DD-RSH-CAM run on Cs6OTe2 (space group P-3), I replacing Te (I_Te), 1-in-6 replacement (remark: doubtful) finished: net μ_spin per cell = 1 μB